Calculated properties

Calculations on BiICl2 (space group #11) with r2SCAN meta-GGA yield a me* of 0.39 m_0.